DFT results

Q: What does the study of a defect (r2SCAN, against HSE06's band edges) give for H in an interstitial position in orthorhombic Mg5ZnN4 (No. 59)?
A: The E_f(defect) at E_F = (E_V + E_C)/2 for the most favorable chemical potentials is 0.02 eV.

Task: estimate the DFT-r2SCAN result for orthorhombic Ba3IrO5 (No. 71).
Answer: mean atomic volume 16.7 Å³ per atom

Q: What does DD-r2SCANH with spin-orbit coupling give for monoclinic InSbSe (No. 6)?
A: The minimum direct energy gap less the fundamental gap with the dielectric-dependent hybrid DD-r²SCANH is 0.31 eV.

Q: What does an optimally tuned hybrid with spin-orbit coupling give for tetragonal Cu2ZnSiTe4 (No. 82)?
A: The computed E_g is 1.21 eV.
As measured, Cu2ZnSiTe4 (tetragonal, I-42m) has a band gap of 1.47 eV.

Task: estimate the DFT-r2SCAN result for hexagonal MgTi5Ga3 (No. 193).
Answer: density 5.38 g/cc, formation energy ΔE_cp relative to the most competing phases 46 meV atom⁻¹, cohesion energy 4.14 eV/atom and DOS at the Fermi level 0.74 per eV per atom

Q: What does r2SCAN, against HSE06's band edges give for an O interstitial in monoclinic InGa2AlO6 (No. 15)?
A: The donor level below the CBM is 2.96 eV, the acceptor level above the VBM is 2.75 eV and the deepest defect transition level, from the nearer of the VBM and CBM is 1.09 eV.

Q: What does r2SCAN, against HSE06's band edges give for Bi at the Ge position in orthorhombic Sr2GeO4 (No. 33)?
A: The acceptor level above the VBM is 2.89 eV and the deepest defect transition level, from the nearer of the VBM and CBM is 2.58 eV.

Q: What does r2SCAN+D4 give for the (10-2) face of monoclinic Bi3SbTe6 (No. 11)?
A: The valence band maximum below the vacuum level is 5.08 eV.